transition-state theory on r2SCAN+rVV10 run on SiO2(101) surface (α-cristobalite) bearing 4.9 OH/nm² as single silanols, reaction O-HfCl3* + MeOH → O-HfCl2(OMe)* + HCl (co-reactant's ligand exchange; following O-H* + HfCl4 → O-HfCl3* + HCl; the grafted Hf is bonded to one O and one OH of the surface), in-plane supercell area 1.63 nm² (remark: this method missed its lab check on barriers; the products lie above the transition state) finished: log10(rate/s⁻¹) per free site from the gas at 1 Torr, 300 °C = 2.4, log10(rate/s⁻¹) per free site from the gas at 1 Torr, 400 °C = 2.2, base-10 logarithm of the rate constant (s⁻¹) at 100 °C, with the adsorbed state as the initial state = 0.0, base-10 logarithm of the rate constant (s⁻¹) at 200 °C, with the adsorbed state as the initial state = 2.7, base-10 logarithm of the rate constant (s⁻¹) at 300 °C, with the adsorbed state as the initial state = 4.4, base-10 logarithm of the rate constant (s⁻¹) at 400 °C, with the adsorbed state as the initial state = 5.6
LAK + Landauer transport run on fcc Cu(111)/Cl/fcc Cu(111) junction with 12 Cl atoms per nm², aligned leads with parallel close-packed rows, layers given bottom to top (remark: the same calculation in r2SCAN missed its lab check on sharp joins of pure metals; an idealized interface; tunneling, so only an order of magnitude) finished: ASR (area-specific resistance) = 200 fΩ m², 1 − T̄ (T̄ = mean electron transmission probability) = 99.6 %, Landauer conductance per unit area = 0.004973 ×10¹⁵ S/m²
r2SCAN+rVV10 run on Lu-substituted wurtzite AlN (16.7% cation-site substitution), (0001) layer biaxially strained by -1%, one quasi-random Al40Lu8N48 structure, one polar domain (remark: not checked against measurements) finished: piezoelectric stress constant e33 = 1.60 C/m², piezoelectric stress constant e31 = -0.73 C/m², piezoelectric stress constant e15 = -0.39 C/m², clamped-film piezoelectric coefficient e31,f = -1.37 C/m²
DFT-r2SCAN run on a-GaZnO (Ga:Zn = 5:1), H atom (neighbours Ga at 1.55 Å (which has 3 O); nearest O at 2.60 and 2.72 Å) at an O vacancy holding one H (charge +1; as H on metal; the missing O was bonded to 3 Ga; nearest metals Ga at 2.0 Å, Ga at 2.4 Å, Ga at 2.5 Å, Ga at 3.1 Å and Zn at 3.5 Å) (remark: such values missed their lab check, which had only other elements; a learned potential made the glass) finished: ²H quadrupole coupling C_Q (eQV_zz/h) = 0.080 MHz, η (EFG) = 0.10
HSE06 ΔSCF on r2SCAN geometries run on a-InGaZnO4 (low density, 4.75 g/cc), O atom (neighbours Ga at 1.80 Å (which has 3 O), Ga at 1.86 Å (4 O), Zn at 2.01 Å (4 O); 2.18 Å from the defect) at an O vacancy (charge +2; the missing O was bonded to 1 In, 1 Ga and 1 Zn; nearest metals Zn at 1.9 Å, In at 2.2 Å, Ga at 2.5 Å, Ga at 3.2 Å and Ga at 3.3 Å) (remark: not checked against measurements; a learned potential made the glass; without the cell's charged background, about 0.2 eV higher per unit of positive charge) finished: O 1s XPS binding energy shift vs. the mean over O atoms in the defect-free film = 1.08 eV
LAK on r2SCAN geometries run on a-InGaO (In:Ga = 1:5), O atom (neighbours Ga at 1.86 Å (which has 4 O), Ga at 1.89 Å (5 O), Ga at 1.89 Å (4 O); H at 2.23 Å; 2.23 Å from the defect) at interstitial H (charge 0; as H on metal; nearest metals Ga at 2.1 Å, Ga at 2.1 Å, Ga at 2.6 Å, Ga at 3.0 Å and Ga at 3.1 Å) (remark: a learned potential made the glass; this form is never the stable one in HSE06) finished: Fermi contact coupling A_iso of ¹⁷O = -37.1 MHz, ¹⁷O HFC tensor principal value of least magnitude = -23.0 MHz, ¹⁷O hyperfine tensor eigenvalue of second-largest magnitude = -23.2 MHz, ¹⁷O hyperfine principal value (largest in magnitude) = -65.2 MHz
DFT-PBEsol run on WSi2, step along [3-31] on the (110) surface, C11b structure, unreconstructed, one layer high, from the vicinal (3 2 -3) surface with terraces 5.7 Å wide finished: reduction in step energy per period due to relaxation = 274 meV, total coordination deficit per step period relative to the terraces (r_cut = 3.13 Å) = 6, step-edge repeat length = 7.84 Å, h_step = 2.27 Å
DFT-r2SCAN run on silver substituted on the Cu sublattice at the symmetric (101)[010] tilt grain boundary in θ-CuAl2, solute coverage 4.34 atoms/nm² (remark: a lower structure of the clean boundary exists; the solute changed the boundary's structure) finished: min. Ag-Al interatomic distance, d_min = 2.59 Å, min. Ag-Cu interatomic distance, d_min = 2.61 Å, Bader charge qB of the Ag impurity = -1.50 e, extra boundary-normal displacement of the grains compared with the clean boundary (positive = expansion) = 0.38 Å
HSE06-D3(BJ)//r2SCAN+rVV10 run on Si(111) with H termination away from the reaction site, reaction SiHCl3(g) → SiHCl2* + Cl* (dissociative adsorption) at two neighbouring top atoms (bare Si and bare Si), in-plane supercell area 1.15 nm² (remark: r2SCAN+rVV10 missed its lab check on barriers) finished: energy barrier measured from the adsorbed state = 0.30 eV, transition state energy with respect to the isolated reactants = -0.22 eV, backward reaction barrier = 2.58 eV, overall activation energy, largest rise from any state to a later one = 0.30 eV
r2SCAN+rVV10 run on clean (110) surface of molybdenum, reaction [C2H5O]* + Hf(NMe2)4 → NMe2* + [C2H5O]Hf(NMe2)3 (Hf(NMe2)4 = tetrakis(dimethylamido)hafnium) at a full inhibitor layer of ethanol (bound by EtOH → C2H5O* + ½ H2; 5.9 per nm²), in-plane cell area 1.54 nm² (remark: not checked against measurements) finished: reaction energy from the separated reactants to the adsorbed products = -0.13 eV
DFT-r2SCAN run on B2 LaMg (Pm-3m, no. 221), structure optimized with r2SCAN finished: Fermi velocity averaged over the Fermi surface = 4.21 ×10⁵ m/s
transition-state theory on optB88-vdW//r2SCAN+rVV10 run on amorphous Al2O3 with 7.2 OH per nm², MoO2Cl2 adsorbed on a full inhibitor layer of benzenethiol (bound by PhSH + OH* → C6H5S* + H2O; 2.7 per nm²), less one molecule per cell,, 1.11 nm² cell, gas at 10 Pa (remark: not checked against measurements; one patch of a glass that a learned potential made; the slab has a lower form; with estimated vibrations) finished: log₁₀ of the equilibrium fractional surface coverage of the undissociated molecule at 400 °C, reactions excluded = -3.5